Computed values

the aqueous conversion of [Pb(CH2N5)2(H2O)3] (roughly square pyramidal, singlet, ligand bound by 2 ring N) to [Pb(CH2N5)(CH3N5)(OH)] (trigonal pyramidal, singlet, ligand bound by 2 ring N, protonated at ring N) (balanced by liquid water; ligand, in any protonation state: 5-aminotetrazolate) was studied in r2SCAN-D4/SMD//B3LYP-D4 with no outer waters (remark: not checked against measurements), where its standard Gibbs energy change at 25 °C equals -4.9 kJ/mol.

An O atom (bonded to 2 In and 2 Ga; 3.20 Å from the defect) at an O vacancy holding two H (charge 0; as two H on metals; the missing O was bonded to 3 In and 1 Ga; nearest metals In at 2.1 Å, Ga at 2.2 Å, In at 2.3 Å, In at 2.4 Å and In at 3.3 Å) in amorphous In-Ga mixed oxide with a molar In-to-Ga ratio of 3:1 was studied in r²SCAN (remark: not checked against measurements; a learned potential made the glass; with the core hole its sign may differ), where its initial-state O 1s binding-energy shift (relative to its element's mean in the defect-free film) equals -0.29 eV and its initial-state O 1s binding-energy shift (relative to the same atom without the defect) equals 0.10 eV.

Within PBEsol on HSE06 geometries, the Cu–N complex (CuZn–NO) in ZnO (charge +3, spin 1/2, about Cs symmetry, nucleus: Zn with 3 O at 1.91 Å, 3.16 Å from the atom with the most spin, mean of 2 alike) (remark: may be spin-contaminated; the isotropic part lacks core polarization) is found to have an isotropic ⁶⁷Zn hyperfine coupling a of 8.02 MHz and an axial ⁶⁷Zn hyperfine coupling b (A∥ = a + 2b) of 1.68 MHz.

The vacancy–H complex (v_B–H_i) in cubic BN (space group F-43m, cubic) (charge state -2, C_3v symmetry) was studied in r²SCAN, where its bond length H-N (at the defect) equals 1.052 Å, its distance H···N (to the nearest acceptor that the defect's H faces) equals 1.953 Å and its net spin moment equals 0 μB.

a bilayer of BiTeBr (Te-Bi-Br from the bottom) in AbC CbA stacking (stacking listed bottom to top, anions in uppercase) was studied in optB86b-vdW (remark: not checked against measurements; sensitive to the choice of valence shells), where its energy relative to AbC AcB stacking equals 88.79 meV per unit cell and its interlayer spacing between the facing atomic planes equals 3.846 Å.

The ligand transfer F* + AlCl3 → Cl* + AlFCl2, which hands Cl to a top In atom (originally bonded to 6 F) on (01-12) facet of InF3 (1.17 nm² slab cell) was studied in ωB97M-V//r2SCAN+rVV10 (remark: not checked against measurements), where its energy of the most strongly bound state found (relative to the separated reactants) equals -3.11 eV and its reaction energy (from the most strongly bound state found to the separated products) equals 2.55 eV.

Within r2SCAN+rVV10, interstitial oxygen close to the interface of a-Al2O3 on 1L MoS2 (interface 1, 2.1 Å into a-Al2O3, bonds to 1 Al + 1 O (q = +2) and to 2 Al + 1 H (q = -2)) (remark: one site in one model; includes a wider rearrangement of the stack; not converged with the cell's size; an unsure charge correction; its depth differs with its charge; the same calculation in HSE06 missed its lab check) is found to have an effective correlation energy U (charge +1) of -1.14 eV.

Within r2SCAN+rVV10, octafluorocyclobutane adsorbed on fluorinated rutile TiO2(110), with 5.2 terminal F and 5.2 bridging F per nm² (coverage 0.87 per nm², intact) (remark: the surface is metastable, as it has a lower form) is found to have a shortest nonbonded distance from adsorbate F to surface Ti of 3.65 Å.